First-principles data

Compound; Case; Method; Remark; Bond length Ru-H [Å]; Shortest bond length Ru-Ru [Å]; Longest bond length Ru-Ru [Å]; Bond length Ru-Si (to the adsorbate) [Å]
clean Ru(0001); "surface Ru atom (bonded to H and 9 Ru, and to Si of the adsorbate; 0.1 Å above the adsorbate-free surface's top heavy atom) beside intact adsorbed SiH2, coverage 0.99 per nm²"; r²SCAN+rVV10; "partly dissociated, with a bond stretched by over 18%; at best metastable, as a reacted form is lower"; 1.69; 2.63; 2.76; 2.39